Computed values

When LaMgMnSi$_2$ (#119) is calculated with r²SCAN with spin–orbit coupling, the orbital moments (spins along c, Mn) is 0.012 μB, the orbital moments (spins along a, La) is -0.012 μB and the orbital moments (spins along a, Mn) is 0.012 μB. When NiTi$_2$S$_4$ (#12) is calculated with r²SCAN with spin–orbit coupling, the magnetic anisotropy constant is 0.034 MJ/m³ and the magnetic anisotropy energy is 0.024 meV per magnetic atom. When Fr3MnBr5 (I4/mcm) is calculated with r²SCAN with spin–orbit coupling, the magnetic anisotropy constant is -0.0017 MJ/m³ and the magnetic anisotropy energy is -0.0038 meV per magnetic atom. When Nb$_3$Mo$_2$Au (#123) is calculated with r2SCAN, the field gradient Vzz (Au) is -14.5 ×10²¹ V/m² and the field gradient's asymmetry (Au) is 0.00. When LaRh$_2$IrAl$_4$ (#166) is calculated with r2SCAN, the field gradient Vzz (Ir) is -2.91 ×10²¹ V/m², the field gradient's asymmetry (Ir) is 0.00, the quadrupole coupling size (Ir) is 57.4 MHz and the highest NQR line (Ir) is 28.7 MHz. When Sr3In2P4 (Pnnm) is calculated with HSE06 with spin–orbit coupling, the undoped carriers of each sign (600 K) is 5.5e+13 per cm³. We ran r²SCAN with spin–orbit coupling on MgMnRh$_4$Al$_2$ (#123) and found that its magnetic anisotropy constant is 0.32 MJ/m³ and its magnetic anisotropy energy is 0.22 meV per magnetic atom. When the 189Os Mössbauer spectrum of SrGaOsO6 (P312) is calculated with r2SCAN, the quadrupole coupling (Os) is -24.87 mm/s, the field gradient Vzz (Os) is -34.9 ×10²¹ V/m² and the field gradient's asymmetry (Os) is 0.19. When GaAsSeS$_3$ (#1) is calculated with r²SCAN+rVV10, the rms displacement at 298 K (Ga, a) is 0.108 Å, the rms displacement at 298 K (Ga, b) is 0.110 Å, the rms displacement at 298 K (Ga, c) is 0.107 Å, the rms displacement at 298 K (As, a) is 0.099 Å, the rms displacement at 298 K (As, b) is 0.102 Å and the rms displacement at 298 K (As, c) is 0.096 Å. When Cl on O's site in Tl2(IO3)3 (P-1) (site 2i at 0.41 0.2 0.41) is calculated with DD-RSH-CAM, the transition level above valence band (+1/-1) is 2.61 eV and the transition level below conduction band (+1/-1) is 1.24 eV. We ran r²SCAN with spin–orbit coupling on MoPd$_5$Au$_2$ (#139) and found that its magnetic anisotropy constant is 0.18 MJ/m³ and its magnetic anisotropy energy is 0.14 meV per magnetic atom. When MgInGaSe4 (I-4) is calculated with r²SCAN+rVV10, the rms displacement along one axis at 298 K (Mg) is 0.125 Å, the rms displacement along one axis at 298 K (In) is 0.116 Å, the rms displacement along one axis at 298 K (Ga) is 0.117 Å and the rms displacement along one axis at 298 K (Se) is 0.116 Å. We ran r2SCAN on La$_3$IrAl$_3$Ge$_2$ (#189) and found that its field gradient's asymmetry (La) is 0.15, its field gradient Vzz (Ir) is 0.83 ×10²¹ V/m² and its field gradient's asymmetry (Ir) is 0.00. We ran r2SCAN on Ti$_2$FeIn (#123) (remark: With all its spins parallel, the crystal lies 20 meV per spin above this order in r2SCAN, which is far more than in the model. So its spins don't follow the model, and none of these values can be relied on) and found that its fastest magnon speed is 20 km/s. When Cu2ZnSnS4 (I-4) (on the r2SCAN structure) is calculated with G₀W₀@r²SCAN, plus r²SCAN's shift by spin-orbit coupling, the calculated least direct gap is 1.17 eV. We ran r2SCAN on Mn$_2$Ni$_3$IrGa$_2$ (#115) and found that its universal anisotropy index is 5.5. We ran r2SCAN on wurtzite beryllium telluride (#186) (remark: signs depend on the cell's orientation) and found that its electrons' part of the Pockels coefficient (r33) is -1.27 pm/V, its electrons' part of the Pockels coefficient (r13) is 0.22 pm/V and its electrons' part of the Pockels coefficient (r51) is 0.22 pm/V. We ran r2SCAN on Pd$_6$AuZn$_3$ (#11) and found that its field gradient Vzz (Au) is 2.12 ×10²¹ V/m², its field gradient's asymmetry (Au) is 0.62, its quadrupole coupling size (Au) is 28.0 MHz and its highest NQR line (Au) is 14.9 MHz. We ran r²SCAN with spin–orbit coupling on V$_2$Te$_3$ (#167) and found that its orbital moments (spins along c, Te) is 0.025 μB and its orbital moments (spins along a, Te) is 0.023 μB. When the 193Ir Mössbauer parameters of LaRh$_4$Ir$_2$ (#139) is calculated with r2SCAN, the quadrupole splitting (Ir) is 0.35 mm/s, the field gradient Vzz (Ir) is 2.25 ×10²¹ V/m² and the field gradient's asymmetry (Ir) is 0.00. We ran r2SCAN on MgZr$_5$Sn$_3$ (#193) and found that its universal anisotropy index is 0.36. We ran r2SCAN on PtBe$_{12}$ (#139) and found that its field gradient Vzz (Pt) is 4.77 ×10²¹ V/m² and its field gradient's asymmetry (Pt) is 0.00. When Sc$_4$FePd$_3$ (#123) is calculated with r²SCAN with spin–orbit coupling, the magnetic anisotropy constant is -0.082 MJ/m³ and the magnetic anisotropy energy is -0.071 meV per magnetic atom. When mercuric molybdate (HgMoO$_4$) (#15) is calculated with r2SCAN, the field gradient Vzz (Hg) is -52.2 ×10²¹ V/m², the field gradient's asymmetry (Hg) is 0.37, the quadrupole coupling size (Hg) is 489 MHz and the highest NQR line (Hg) is 250 MHz. We ran r2SCAN on Y$_6$ScMg$_5$ (#71) and found that its field gradient Vzz (Sc) is -0.84 ×10²¹ V/m², its field gradient's asymmetry (Sc) is 0.03, its quadrupole coupling size (Sc) is 4.46 MHz and its highest NQR line (Sc) is 0.956 MHz. We ran r²SCAN+rVV10 on Pnma CaH2(001) on Fd-3m C(110) and found that its work of separation is 1.70 J/m² and its interface dipole is -1.79 eV. We ran r²SCAN with spin–orbit coupling on TiFeGe2 (P4/nmm) and found that its orbital moments (spins along c, Fe) is 0.057 μB, its orbital moments (spins along a, Ti) is 0.012 μB and its orbital moments (spins along a, Fe) is 0.061 μB. When the 193Ir Mössbauer parameters of Ni$_3$Ir$_2$Cu (#70) is calculated with r2SCAN, the quadrupole splitting (Ir) is 0.19 mm/s, the field gradient Vzz (Ir) is 1.08 ×10²¹ V/m² and the field gradient's asymmetry (Ir) is 0.91. When Ru2MnGe (P4/mmm) is calculated with r²SCAN with spin–orbit coupling, the magnetic anisotropy constant is 0.44 MJ/m³ and the magnetic anisotropy field is 1.6 T. We ran r²SCAN+rVV10 on I4/mcm TlInTe2(100) on I-42d SiO2(101) and found that its work of separation is 0.16 J/m², its shortest distance across is 3.28 Å and its interface dipole is 0.24 eV. We ran r2SCAN on LaIrGe (#109) and found that its rms displacement at 298 K (La, c) is 0.093 Å, its rms displacement at 298 K (La, perpendicular to c) is 0.101 Å, its rms displacement at 298 K (Ir, c) is 0.088 Å, its rms displacement at 298 K (Ir, perpendicular to c) is 0.097 Å, its rms displacement at 298 K (Ge, c) is 0.088 Å and its rms displacement at 298 K (Ge, perpendicular to c) is 0.092 Å. We ran r²SCAN with HSE06 band edges on Al on Zn's site in Cd2ZnO3 (Imm2) (in the growth that favours it most) (remark: further charges may be stable; Its formation energy is below zero at every Fermi level, so either the crystal takes up this defect in bulk, or a competing phase that would limit it isn't listed) and found that its formation energy with Fermi level at valence band top (charge 0) is -0.74 eV.